Calculated properties

r²SCAN+rVV10 with HSE06 band edges run on rhombohedral Ni3S2(01-12) deposited on cubic ZnAl2O4(110), coincidence cell 2 (remark: this method failed a lab check: a barrier's change between two metals on one substrate) finished: Schottky barrier Φ_n = 2.20 eV, Schottky barrier Φ_p = 3.84 eV
r²SCAN+rVV10 run on orthorhombic KNbO3(010)/cubic InP(110) interface finished: ideal work of separation = 0.884 J/m², shortest interatomic distance across the interface = 2.24 Å, interface dipole potential step ΔV = -1.30 eV
r²SCAN+rVV10 run on cubic InSb(110)/tetragonal LaOF(100) interface finished: ideal work of separation = 0.383 J/m², shortest interatomic distance across the interface = 2.10 Å, interface dipole potential step ΔV = 1.44 eV
r²SCAN+rVV10 run on P63/mmc Hf(0001) on F-43m CdS(111)A (remark: this method failed a lab check: work of separation) finished: ideal work of separation = 3.04 J/m²
r²SCAN+rVV10 run on F-43m InP(100) on P-31m BaSb2O6(11-20) finished: ideal work of separation = 1.26 J/m², shortest interatomic distance across the interface = 1.55 Å, interface dipole potential step ΔV = 0.136 eV
r²SCAN+rVV10 with HSE06 band edges run on single-layer BiOCl supported on Ta(100) (remark: this method failed a lab check: a barrier's change between two contacts, against spectra) finished: Schottky barrier Φ_p = 4.17 eV
r²SCAN+rVV10 run on C15 PrMg2(111)/L21 Co2FeAl(111) interface finished: ideal work of separation = 3.03 J/m², shortest interatomic distance across the interface = 2.45 Å, work function difference (PrMg2 minus Co2FeAl) = -0.791 eV
r²SCAN+rVV10 run on MAX-phase Ti2AlN(0001)/rock-salt TbAs(100) interface finished: ideal work of separation = 2.55 J/m², shortest interatomic distance across the interface = 2.56 Å, work function difference (Ti2AlN minus TbAs) = 0.916 eV
r²SCAN+rVV10 with HSE06 band edges run on bcc V(110) deposited on trigonal Nd2O2Se(01-11) (remark: this method failed a lab check: a barrier's change between two metals on one substrate; 4f levels left out) finished: Schottky barrier Φ_n = 0.535 eV, Schottky barrier Φ_p = 2.45 eV
r²SCAN+rVV10 with HSE06 band edges run on cubic Sc3InN(110) deposited on SiC(110) (F-43m) (remark: this method failed a lab check: a barrier's change between two metals on one substrate) finished: Schottky barrier Φ_n = 0.693 eV, Schottky barrier Φ_p = 1.53 eV
r²SCAN+rVV10 run on fcc Pt(100)/TaN(11-20) (P-62m) interface finished: shortest interatomic distance across the interface = 2.00 Å
r²SCAN+rVV10 with HSE06 band edges run on hexagonal TaB2(10-11) deposited on hexagonal CdSe(0001)A (remark: this method failed a lab check: a barrier's change between two metals on one substrate) finished: Schottky barrier Φ_n = 0.129 eV, Schottky barrier Φ_p = 1.33 eV
HSE06 with spin–orbit coupling run on AlP/GaAs0.5P0.5 on Al0.9375Ga0.0625P(110) finished: conduction band discontinuity ΔE_c (positive if higher in GaAs0.5P0.5) = 0.546 eV, valence band discontinuity ΔE_v (positive if higher in AlP) = -1.01 eV, calculated E_g(AlP) = 2.25 eV, calculated E_g(GaAs0.5P0.5) = 1.79 eV
r²SCAN+rVV10 with HSE06 band edges run on cubic BaO(100) on a cubic CdTe(110) substrate finished: valence band discontinuity ΔE_v (positive if higher in BaO) = -0.657 eV, conduction band discontinuity ΔE_c (positive if higher in BaO) = 1.28 eV
r²SCAN+rVV10 run on Ni(111)/β-YF3-structured YF3(010) stack finished: separation between the metal and substrate slabs = 2.22 Å
r²SCAN run on TiAl/Ge(111) Schottky contact finished: interface energy = 0.257 J/m²
r²SCAN+rVV10 run on F-43m BeS(100) on P42/mnm SnO2(100), fit 2 finished: ideal work of separation = 2.06 J/m², shortest interatomic distance across the interface = 1.58 Å, interface dipole potential step ΔV = 1.74 eV
r²SCAN+rVV10 with HSE06 band edges run on single-layer α-In2Se3 (octahedral In down) supported on TiTe2 (remark: this method failed a lab check: a barrier's change between two contacts, against spectra) finished: Schottky barrier Φ_n = -0.102 eV, Schottky barrier Φ_p = 1.64 eV
r²SCAN+rVV10 run on hexagonal C(0001)/hexagonal Si3N4(10-10) interface finished: shortest interatomic distance across the interface = 2.99 Å, interface dipole potential step ΔV = -0.555 eV
r²SCAN+rVV10 run on trigonal CuScS2(11-20)/zinc-blende ZnTe(110) interface finished: ideal work of separation = 0.364 J/m², shortest interatomic distance across the interface = 2.40 Å, interface dipole potential step ΔV = -0.310 eV
r²SCAN+rVV10 run on fcc Pt(111)/fcc Cu(110) interface, coincidence cell 4 finished: ideal work of separation = 4.10 J/m², shortest interatomic distance across the interface = 2.46 Å, work function difference (Pt minus Cu) = 1.19 eV
r²SCAN+rVV10 run on C49 ZrSi2(010)/orthorhombic ZrGe2(010) interface, coincidence cell 3 finished: ideal work of separation = 4.30 J/m², shortest interatomic distance across the interface = 2.83 Å, work function difference (ZrSi2 minus ZrGe2) = 1.75 eV
r²SCAN run on NiSi/InGaAs2(001) Schottky contact finished: interface energy = 1.23 J/m²
r²SCAN+rVV10 with HSE06 band edges run on fcc Cu(100) deposited on spinel MgIn2S4(100) (remark: this method failed a lab check: a barrier's change between two metals on one substrate) finished: Schottky barrier Φ_n = 0.423 eV, Schottky barrier Φ_p = 2.30 eV